{"compound": "a Σ19(331) grain boundary in Rh with F for its roomy atom", "method": "LDA (CP2K, unrelaxed, minimal basis)", "specific resistance [fΩ m²]": 0.5206}
{"compound": "Sb hopping along Si⁰-Si³⁺-O at a Si(001)/SiO2 interface, model B (entry 5: Si-Si 2.34 Å, Si-O-Si 137°) at +0.4% strain", "method": "PET-MAD (a learned potential)", "energy change in the hop [eV]": 0.957, "migration barrier [eV]": 1.18}
{"compound": "Σ3(112) W bicrystal with S inserted at grain-boundary interstitial site 1 (4× supercell)", "method": "PET-MAD (a learned potential)", "segregation energy per defect [eV]": 0.434, "excess volume [Å]": 0.301}
{"compound": "S for Ge in the film (site 15, with 5 Ti and 1 Ge as neighbours) at a contact of amorphous Ti0.50(Si,Ge)0.50 on Si0.5Ge0.5, wide sample 7", "method": "a tunnelling model on r²SCAN (VASP, relaxed, force limit: 0.01)", "log10 of the contact resistivity in Ω cm²": -8.74}
{"compound": "Pb hopping along O-Si⁴⁺-O at a Si(110)/SiO2 interface, model A (around 8: Si-O-Si 129° and 153°) at +4.0% strain", "method": "HSE06 (CP2K, on relaxed structures)", "formation energy relative to the atom in crystalline Si [eV]": 1.89, "energy change in the hop [eV]": -0.703}
{"compound": "Se for Si in plane 1 (site 1, with 4 Si as neighbours) at a contact of amorphous Pt0.50Si0.50 on Si, sample 1", "method": "r²SCAN (VASP, relaxed)", "segregation energy from the bulk [eV]": -1.37, "shift of the electron barrier [eV]": -0.472, "volume added by the dopant [Å³]": 4.51}
{"compound": "Ga_Si on the film side of the a-Pt₀.₅₀Si₀.₅₀/Si contact (sample 3, site 10, coordinated by 5 Pt)", "method": "r²SCAN (VASP, relaxed)", "segregation energy from the bulk [eV]": -1.13, "shift of the electron barrier [eV]": 0.00555, "volume added by the dopant [Å³]": 0.752}
{"compound": "O adsorbed on monolayer Hf on Rh/Sc(0001)", "method": "PET-MAD (a learned potential)", "O adsorption energy at 1/4 ML [eV]": -7.34, "O adsorption energy from 1/4 to 1/2 ML [eV]": -7.06, "O adsorption energy from 1/2 to 1 ML [eV]": -6.73, "upright O vibration at 1/4 ML [cm⁻¹]": 432}
{"compound": "O_ads on Rh(111) (O₂ dose 6 L, dosing temperature 450 K)", "method": "the mean of r²SCAN and BEEF-vdW", "adsorption energy of the last O atoms [eV]": -1.83, "mean O adsorption energy [eV]": -1.85}
{"compound": "Cu Σ11(332) with S_Cu at the tight GB site", "method": "PET-MAD (a learned potential)", "segregation energy per defect [eV]": -0.0457, "boundary energy [J/m²]": 0.744, "excess volume [Å]": 0.824}
{"compound": "Al-on-Ge defect in atomic layer 5 (site 3, next to 3 Ge and 1 Si atoms) of the Si₀.₅Ge₀.₅/amorphous Ti₀.₅₀(Si,Ge)0.50 junction, sample 9", "method": "a tunnelling model on HSE06 + SOC", "log10 of the contact resistivity in Ω cm²": -9.37}
{"compound": "Σ = 19 (331) iridium grain boundary with a substitutional chlorine solute on the compact site", "method": "PET-MAD (a learned potential)", "segregation energy per defect [eV]": -2.86, "excess volume [Å]": 1.42}
{"compound": "oxygen on V(110)", "method": "the mean of r²SCAN and BEEF-vdW", "O adsorption energy at 1/4 ML [eV]": -5.15, "O adsorption energy from 1/4 to 1/2 ML [eV]": -4.55, "O adsorption energy from 1/2 to 1 ML [eV]": -3.59, "change in work function at 1/4 ML [eV]": -0.16, "upright O vibration at 1/4 ML [cm⁻¹]": 504, "energy of swapping the top two layers under oxygen [eV/atom]": 0.00}
{"compound": "Σ5(310) grain boundary in Mo with O in hole 1 and C in hole 2 and C for its roomy atom", "method": "PET-MAD (a learned potential)", "segregation energy per defect [eV]": -1.72, "excess volume [Å]": 1.57}
{"compound": "the insertion of GaH into H3Ge-NHSiH3", "method": "OrbMol (a learned potential, on PBE0 structures)", "binding energy of the complex [kJ/mol]": 21.11, "insertion barrier [kJ/mol]": 54.15, "reaction energy [kJ/mol]": -131.14}
{"compound": "P substituting for Ge in an amorphous Ti₀.₆₂(Si,Ge)0.38 contact film on Si₀.₅Ge₀.₅ (sample 1, site 1, 3 Ti and 2 Si neighbors)", "method": "PET-MAD (a learned potential, unrelaxed)", "segregation energy from the bulk [eV]": -1.12}
{"compound": "O_ads on Ru(0001) (O₂ dose 13 L, dosing temperature 600 K)", "method": "kinetic Monte Carlo on the mean of r²SCAN and BEEF-vdW", "oxygen coverage [ML]": 0.50}
{"compound": "Ga substituting for Si in plane 4 (site 1, 4 Si neighbors) at the a-Zr₀.₅₀Si₀.₅₀/Si interface, sample 1", "method": "a tunnelling model on HSE06 + SOC", "log10 of the contact resistivity in Ω cm²": -9.32}
{"compound": "adsorbed oxygen on a single-layer Re skin on Ir(111) (slab strained by +2%)", "method": "RPA (GPAW)", "O adsorption energy at 1/4 ML [eV]": -3.49, "O adsorption energy from 1/4 to 1/2 ML [eV]": -3.47, "O adsorption energy from 1/2 to 1 ML [eV]": -3.24}
{"compound": "S hopping along Si²⁺-Si³⁺-O at a Si(001)/SiO2 interface, model B (entry 15: Si-Si 2.32 Å, Si-O-Si 138°) at -1.5% strain with charge +1", "method": "PET-MAD (a learned potential)", "energy change in the hop [eV]": 3.82, "migration barrier [eV]": 4.45}
{"compound": "substitutional P on Si site 7 of plane 4, with 4 Si nearest neighbors, in wide sample 5 of an amorphous Ti₀.₅₀Si₀.₅₀ contact to Si", "method": "r2SCAN", "volume added by the dopant [Å³]": -2.07, "energy left once the dopant is taken out [eV]": 0.0010, "volume change left once the dopant is taken out, in size [Å³]": 0.083}
{"compound": "Σ11(113) GB in W with interstitial B at site 1", "method": "PET-MAD (a learned potential)", "segregation energy per defect [eV]": -3.59, "excess volume [Å]": 0.367}
{"compound": "a Σ11(113) grain boundary in Ir with O in hole 1, in a 2-fold cell", "method": "PET-MAD (a learned potential)", "segregation energy per defect [eV]": -0.525, "boundary energy [J/m²]": 0.109, "excess volume [Å]": 0.484}
{"compound": "As for Ge in the film (site 24, with 7 Ti as neighbours) at a contact of amorphous Ti0.50(Si,Ge)0.50 on Si0.5Ge0.5, wide sample 6", "method": "r²SCAN (VASP, relaxed, k points: 3)", "segregation energy from the bulk [eV]": -1.41, "shift of the electron barrier [eV]": -0.0133, "volume added by the dopant [Å³]": 0.657}